gallium antimonide (GaSb), (110) surface plane, 8.6 Å film; DFT (LDA); surface energy: 0.64 J/m²
MgZnTe2 (R3m), (11-20) surface, 8.8 Å film; PBEsol+D3 (remark: doubtful: it includes the strain energy of another functional's geometry); surface energy: 0.50 J/m²
ScHf₄N₅ (001) surface (I4/m), 9.0 Å film; WC (remark: doubtful: it includes the strain energy of another functional's geometry); surface energy: 1.83 J/m²
Ti2GeSi3 (P2/c); DFT (r2SCAN); density of states within about 0.4 eV of the Fermi level: 0.341 states/eV per atom